PBEsol+DMFT at 600 K gives bilayer manganite Mn₂NdSr₂O₇ (double counting: following, bands: pbesol, kelvin: 600) (remark: 4f levels left out) a magnetic-ion PDOS normalized to the total DOS at the poorer DMFT gap edge (0 when the gap is absent or determined by a wide band) of 0.00 %.